Crystal, Symmetry, Functional, Shear modulus (Hill average) [GPa], Young's modulus (Hill average) [GPa], Elastic constant C11 [GPa], Elastic constant C12 [GPa], Elastic constant C13 [GPa], Elastic constant C33 [GPa]
rhombohedral Ge₄STe₃, R3m, SevenNet-0 (machine-learned potential), 11.26, 28.82, 64.45, 21.93, 17.83, 15.10